Calculated properties

| Compound | Symmetry | Case | Theory | Result |
|---|---|---|---|---|
| CsCl-type MgTl | - | ε_biax = +1.5% in the (001) plane, all other strains zero | PET-MAD-S 1.6 (machine-learned potential) | strain energy per atom 2.534 meV/atom; mean in-plane stress σ∥ (positive = tensile) 1.084 GPa |
| BaTiO2S | Pmm2 | -2.4% biaxial strain in the (010) plane | GGA-PBEsol | strain energy per atom 13.21 meV/atom; mean in-plane stress σ∥ (positive = tensile) -5.353 GPa |
| Hg2GeSe4 | I-4, no. 82 | under biaxial strain of +1.5% in the (100) plane | DFT-LDA | strain energy per atom 1.548 meV/atom; mean in-plane stress σ∥ (positive = tensile) 0.640 GPa |
| ordered Ba0.5Sr0.5TiO3 | P4/mmm, no. 123 | under biaxial strain of -1.5% in the (001) plane | DFT-LDA | strain energy per atom 7.416 meV/atom; mean in-plane stress σ∥ (positive = tensile) -6.577 GPa |
| platinum(IV) selenide (PtSe2) | - | isolated sheet, under an in-plane biaxial strain of +1.2% | GGA-PBEsol | strain energy per atom 3.180 meV/atom; average in-plane stress (tensile positive) 1.112 N/m |
| ScHf2Nb | Pmm2, no. 25 | under biaxial strain of -0.75% in the (001) plane | MACE-MPA-0 (machine-learned potential) | strain energy per atom 1.226 meV/atom; mean in-plane stress σ∥ (positive = tensile) -1.229 GPa |
| BaSrHfSnO6 | F-43m, no. 216 | ε = +1.5% along [110], all other strain components zero | GGA-PBEsol | strain energy per atom 2.626 meV/atom; uniaxial stress (tension positive) 4.225 GPa |
| ordered PbS0.5Se0.5 | - | isolated sheet, +4% uniaxial strain along the shortest lattice vector | DFT-LDA | strain energy per atom 8.699 meV/atom; uniaxial membrane stress (negative in compression) 1.561 N/m |
| K2HgTiTe4 | I-42m, no. 121 | ε_biax = -4.5% in the (001) plane, all other strains zero | GGA-PBE | strain energy per atom 20.26 meV/atom; mean in-plane stress σ∥ (positive = tensile) -2.269 GPa |
| delta-WN | P-6m2 | +3% biaxial strain in the (0001) plane, other dimensions held | PET-MAD-S 1.6 (machine-learned potential) | strain energy per atom 38.47 meV/atom; mean in-plane stress σ∥ (positive = tensile) 18.59 GPa |
| ordered Si0.5Ge0.5 | Cm, no. 8 | under biaxial strain of +1.6% in the (001) plane | GFN1-xTB (tight binding) | strain energy per atom 5.576 meV/atom; mean in-plane stress σ∥ (positive = tensile) 2.340 GPa |
| Ga2NP | P3m1, no. 156 | under biaxial strain of +3% in the (0001) plane | PET-OMAD-S (machine-learned potential) | strain energy per atom 16.61 meV/atom; mean in-plane stress σ∥ (positive = tensile) 5.570 GPa |
| ordered Zr0.5Ti0.5O2 | Cmmm, no. 65 | under biaxial strain of +2% in the (001) plane | PET-MAD-S 1.6 (machine-learned potential) | strain energy per atom 10.04 meV/atom; mean in-plane stress σ∥ (positive = tensile) 6.704 GPa |
| ordered ZrGe0.5Si0.5O4 | I-4, no. 82 | -1% strain applied along the [100] axis | DFT-LDA | strain energy per atom 1.036 meV/atom; uniaxial stress (tension positive) -3.054 GPa |
| FeCoNi | Imm2, no. 44 | ε_biax = +3% in the (001) plane, all other strains zero | MEAM (force field) | strain energy per atom 26.20 meV/atom; mean in-plane stress σ∥ (positive = tensile) 11.42 GPa |
| In2AlAsSb2 | Imm2, no. 44 | under biaxial strain of -1.5% in the (001) plane | SevenNet-0 (machine-learned potential) | strain energy per atom 2.316 meV/atom; mean in-plane stress σ∥ (positive = tensile) -0.783 GPa |